Computed values

We ran r2SCAN+rVV10 on the reaction NH2* + H* → NH3(g) (recombinative desorption) at two neighbouring top atoms (Ga-NH2 and Ga-H) on H-terminated GaN(0001) apart from the reaction site (H coverage of 3/4 monolayer, surface supercell of 1.05 nm²) (remark: this method missed its lab check on barriers; the surface rearranged as it relaxed) and found that its activation energy Ea is 1.62 eV, its backward barrier from the adsorbed products is 0.45 eV and its overall energy barrier including desorption (largest rise from any state to a later one) is 2.86 eV. We ran r2SCAN+rVV10 on an inhibitor layer of 1,2,4-triazole (bound by triazole → C2H2N3* + ½ H2) on bare Cu(111) slab (1.48 nm² surface unit cell) (remark: this method missed its lab check on layers' densities and losses) and found that its ΔE_rxn per added molecule, 0 → 0.7 nm⁻² is -0.91 eV, its ΔE_rxn per added molecule, 0.7 → 1.3 nm⁻² is -1.00 eV, its ΔE_rxn per added molecule, 1.3 → 2 nm⁻² is -1.01 eV, its ΔE_rxn per added molecule, 2 → 2.7 nm⁻² is -1.00 eV, its ΔE_rxn per added molecule, 2.7 → 3.4 nm⁻² is -0.95 eV and its ΔE_rxn per added molecule, 3.4 → 4 nm⁻² is -1.01 eV. We ran LC-ωPBE-D3(BJ)/SMD//B3LYP-D4 with no outer waters on the aqueous conversion of [Cu(C5H7NO4)(H2O)3] (square pyramidal, doublet, ligand bound by 1 amine N and 1 carboxyl O) to [Cu(C5H7NO4)(H2O)] (square planar, doublet, ligand bound by 1 amine N and 2 carboxyl O) (balanced by liquid water; ligand, in any protonation state: L-glutamate) (remark: not checked against measurements) and found that its standard free energy change ΔG° at 25 °C is -6.2 kJ/mol. When tetragonal P42/nmc HfO2 with Sc substituting 6.25% of the cation sites and charge-compensating vacancies on 1.56% of the O sites (in-plane lattice fixed to the polar phase's (001) plane at -2% biaxial strain, most stable orientation of this phase, one Hf30Sc2O63 special quasirandom structure) is calculated with r2SCAN meta-GGA (remark: not checked against measurements), the tr(ε∞)/3 is 4.74.